compound	symmetry	case	method	result
RhPd	R-3m	+2.25% biaxial strain in the (0001) plane	DFT (PBEsol)	(0001) out-of-plane strain -1.598 %
orthorhombic ScPb₂TaO₆	Pmm2	+1% isotropic strain within the (001) plane	revTPSS	calculated direct band gap 2.546 eV